Computed values

(101)-oriented α-cristobalite SiO$_2$ with a single-silanol surface concentration of 4.9 × 10¹⁴ cm⁻², N atom (in C7H11HfN; bonded to 2 C and Hf; accepting an H bond from O) of the adsorbed product of the step O-Hf(C5H5)(NMe2)2* + H → O-Hf(C5H5)(NMe2)* + HNMe2 (earlier: HfCp(NMe2)3 binds at O-H and loses NMe2 as HNMe2), coverage 0.61 per nm² by HSE06 ΔSCF on r²SCAN+rVV10 geometries (remark: its lab check passed, but had no case like this; the product may have lower forms) -> N 1s binding energy (referenced to the vacuum level of the adsorbate-free surface, calibrated to one measured line) 402.98 eV
amorphous Si3N4 with 4.3 NH2 and 4.3 NH per nm², surface N atom (bonded to 2 H, and to C of the adsorbate; 0.9 Å above the adsorbate-free surface's top heavy atom) beside reacted CO2 (turned into CH2NO2 (with NH2 from the slab, on Si)), coverage 0.86 per nm² by r²SCAN ΔSCF on r²SCAN+rVV10 geometries (remark: its lab check passed, but had no case like this; one small patch, and a learned potential made the glass; the surface is metastable, as it has a lower form; other products may be lower) -> N 1s binding energy (referenced to the vacuum level of the adsorbate-free surface, calibrated to one measured line) 405.00 eV, N 1s BE shift from the substrate signal 3.98 eV, N 1s XPS shift due to initial-state effects, measured from the substrate's own peak 2.59 eV, screening component of the substrate-referenced nitrogen 1s binding-energy shift 1.39 eV